DFT results

Cd2MgSe3 (space group I-4m2)
functional: PBEsol
theoretical lowest direct band-gap energy E_dir: 1.076 eV